[HISS] tetragonal Fe5Ta4Sc (P4/mmm, #123), (110) facet, 6.4 Å film: total magnetic moment per atom = 0.62 μB per atom